An H atom (neighbours In at 1.79 Å (which has 4 O), In at 2.16 Å (5 O); nearest O at 2.80 and 2.82 Å) at an O vacancy holding one H (charge 0; as H on metal; the missing O was bonded to 2 In, 1 Ga and 1 Zn; nearest metals In at 1.9 Å, In at 2.5 Å, Zn at 2.6 Å, Ga at 2.9 Å and Zn at 3.4 Å) in low-density a-InGaZnO<sub>4</sub> model with ρ = 4.75 g·cm⁻³ was studied in DFT (r2SCAN) (remark: not checked against measurements; a learned potential made the glass; it may ionize in a larger cell; this form is never the stable one in HSE06), where its ¹H isotropic hyperfine parameter a equals 14.1 MHz, its smallest-magnitude principal value of the ¹H hyperfine tensor equals 13.3 MHz, its principal ¹H hyperfine coupling constant of intermediate magnitude equals 13.6 MHz and its ¹H hyperfine interaction along the principal axis of strongest coupling equals 15.3 MHz.
Within HSE06 on r²SCAN geometries, an H that isn't a hydroxyl's at an O vacancy holding one H (charge 0; with one electron trapped on metals) in amorphous In-Zn oxide (In:Zn = 2:1) (remark: not checked against measurements; a learned potential made the glass; such forms are almost never the stable ones; most sites may ionize in a larger cell; some sites aren't minima in HSE06; some sites ionize in HSE06; some sites have a separate and much higher structure than the next lower charge's) is found to have a ⟨a<sub>iso</sub>(¹H)⟩ over 11 sites of 77 MHz, a minimum isotropic ¹H hyperfine coupling constant over 11 sites of 25 MHz, an isotropic ¹H HFCC (max. of 11 sites) of 215 MHz, a 1σ(A<sub>iso</sub>) for ¹H over 11 sites of 67 MHz, a ¹H Fermi-contact hyperfine coupling, mean of the 4 sites with 2 bonded In of 111 MHz and an isotropic ¹H hfcc, average of the 3 sites where it's bound to 1 In and 2 Zn of 37 MHz.